DFT results

Calculations on rhombohedral Al1 Mg2 O8 Sc3 (R3̄m) with MACE-MPA-0 (machine-learned potential) yield a V/N of 11.6 Å³ per atom.
With PBEsol, we obtain for orthorhombic Mo1 Ni1 (Pmma) (+6.75% [001]/[100] shear strain) a computed band-gap energy of 0.00 eV.